First-principles data

AlN(0001), with NH2 on three in four of the top Al atoms and NH3 on the rest, then modified (NH2 replaced by F: 1.0 per nm²), recoil ejection of AlF from the surface, kick along the outward normal to the group AlF as a whole, which has 3 Al-N bonds to the surface and whose Al lies 2.52 Å below the highest atom, 1.00 nm² cell at 0 K; r2SCAN meta-GGA (remark: on a coarse k-mesh that may miss the band edges); calculated VBM–CBM gap of the slab before the recoil kick 3.18 eV